1. ZnCdP8 [P-1], on the lattice of ZnCdAs8: DFT (PBEsol) average nearest-neighbor distance 2.319 angstrom, mean first-shell distance at the P site 2.400 angstrom
2. Co6CuAg [Pmm2], P = 10 GPa: DFT (r2SCAN) first-shell Co bond distance (max.) 2.719 angstrom, volume change -4.851 %
3. InGa5P2As4 [Pm]: hybrid DFT (HSE06) calculated E_gap 1.30 eV
4. Pb5MgSe3Te3 [P3m1]: MACE-MPA-0 (machine-learned potential) compression modulus 43 GPa
5. Co2Fe5Ni5 [C2/m]: PBEsol+DMFT largest lasting magnetic moment of any d shell in the paramagnetic regime 2.241 μ_B, largest unscreened (instantaneous) d-shell local moment 2.588 μ_B
6. ScPtCuSn [F-43m], on the lattice of ScPtCuGa: OFR2 density of electronic states g(E) within roughly 0.2 eV on either side of the Fermi level 0.317 states/eV per atom, Fermi-surface average of vF 5.175 10⁵ m/s
7. Ba2Au6In [Fm-3m]: DFT (PBEsol) (remark: doubtful) density of electronic states g(E) within roughly 0.2 eV on either side of the Fermi level 0.279 states/eV per atom
8. SrPdAs [P-6m2]: SOGGA cell volume per atom 22.9 Å^3/atom
9. C12H6Se6 [C2/c]: r2SCAN+D3(BJ) frequency of the lowest Γ-point optical mode (negative values denote imaginary frequencies) 32.98 cm^-1
10. TiMoCo6 [P-6m2]: PET-OMat-S (machine-learned potential) cell volume per atom 11.5 Å^3/atom
11. BaPb2Te3 [P-3m1], biaxial ε∥ = -1%, (0001) plane: DD-r2SCANH E_onset (α = 10 μm⁻¹) 2.414 eV, reflectivity at 589 nm 38.87 %, refractive index at 589 nm 4.310, extinction coefficient at 589 nm 0.068, refractive index at 193 nm 0.922, extinction coefficient at 193 nm 1.222
12. C4H12Br4CuN2 [C2/c], P = 6 GPa: PBEsol+DMFT largest lasting magnetic moment of any d shell in the paramagnetic regime 0.085 μ_B, largest unscreened (instantaneous) d-shell local moment 0.355 μ_B, quasiparticle mass enhancement 1.033